Simulation summary

* NaLi5MgTe4 in R3m, (11-20) surface: band alignment (HSE06, as a correction to r2SCAN+rVV10) minimum band offset relative to InP (HSE06) -0.81 eV, HSE06 hole injection barrier from InP at the lowest-energy surface -0.81 eV, E_CBM − E_CBM(InP) for the most stable facet in HSE06 1.40 eV